a free-standing (0001) film of 6 cation layers cut from wurtzite (P63mc) AlN, 2×2 cell, with 1 × (OH⁻ added on the positive face and H⁺ added on the negative face) per 33 Å² cell by r²SCAN+rVV10 (remark: not checked against measurements; it may have no barrier to the lower form; only metastable) → mean bond length of N bound to 4 cations (at the polarization's positive face) 1.91 Å, mean Bader charge of N bound to 4 cations (at the polarization's positive face) -2.42 e, mean bond length of NH bound to 3 cations (at the polarization's positive face) 2.01 Å, mean Bader charge of NH bound to 3 cations (at the polarization's positive face) -1.62 e